Q: What does RPBE on rescaled r²SCAN geometries give for B bound to a monovacancy in molybdenum (Mo) (Im-3m) (remark: not checked against measurements)?
A: The common logarithm of the vacancy content per matrix atom that puts half of the B in B–vacancy complexes at 100 °C is -33.9, the common logarithm of the vacancy content per matrix atom that puts half of the B in B–vacancy complexes at 400 °C is -19.5 and the common logarithm of the vacancy content per matrix atom that puts half of the B in B–vacancy complexes at 800 °C is -12.9.

Q: What does r²SCAN+rVV10 on rescaled r²SCAN geometries give for B bound to a monovacancy in iridium (Ir) (Fm-3m) (remark: not checked against measurements)?
A: The common logarithm of the vacancy content per matrix atom that puts half of the B in B–vacancy complexes at 100 °C is -17.4, the common logarithm of the vacancy content per matrix atom that puts half of the B in B–vacancy complexes at 400 °C is -10.2 and the common logarithm of the vacancy content per matrix atom that puts half of the B in B–vacancy complexes at 800 °C is -6.8.

Task: estimate the RPBE on rescaled r²SCAN geometries result for boron trapped by the cobalt vacancy in cobalt aluminide (CoAl) (Pm-3m) (remark: not checked against measurements; run without spin, though r2SCAN would give the crystal moments).
Answer: common logarithm of the vacancy content per matrix atom that puts half of the B in B–vacancy complexes at 100 °C -15.5, common logarithm of the vacancy content per matrix atom that puts half of the B in B–vacancy complexes at 400 °C -9.0 and common logarithm of the vacancy content per matrix atom that puts half of the B in B–vacancy complexes at 800 °C -6.1

Task: estimate the RPBE result for B bound to a monovacancy in cobalt (Co) (P63/mmc) (FM spin configuration) (remark: not checked against measurements).
Answer: common logarithm of the vacancy content per matrix atom that puts half of the B in B–vacancy complexes at 100 °C -21.2, common logarithm of the vacancy content per matrix atom that puts half of the B in B–vacancy complexes at 400 °C -12.6 and common logarithm of the vacancy content per matrix atom that puts half of the B in B–vacancy complexes at 800 °C -8.7